Calculated properties

## NH3 adsorbed on Mo(110) precovered with 12.5 NH per nm², 1.12 nm² cell
optB88-vdW//rev-vdW-DF2 results
remark: the same calculation in rev-vdW-DF2 missed its lab check on clean surfaces
adsorbate binding energy (negative = attractive): -0.57 eV
E_ads − E_ads(clean surface), positive if weaker: 0.54 eV

## ZnEt2 adsorbed on fluorinated α-Al2O3(0001), with 15.3 bridging F per nm², molecularly adsorbed at 0.73 per nm²
RPA@PBEsol//r²SCAN+rVV10 results
remark: not checked against measurements
electronic adsorption energy ΔE_ads, exothermic negative: -0.24 eV